DFT results

crystal	case	theory	remark	E(substitutional Pd) − E(most stable Pd state there) [eV]	energy difference between the substitutional Pd–vacancy pair on Rh sites and the most stable state of Pd there [eV]	ΔE_int for Pd (interstitial or interstitialcy, relative to the most stable Pd state there) [eV]
diffusion of Pd along the Rh(111)–α-quartz SiO2(0001) coincidence boundary, SiO2 being O-terminated	13:4 coincidence cell, rotation angle 13.9°, SiO2 strained by -1.5% and -1.5%	PBEsol	the same calculation in r2SCAN missed its lab check; an idealized interface	0.00	0.37	1.11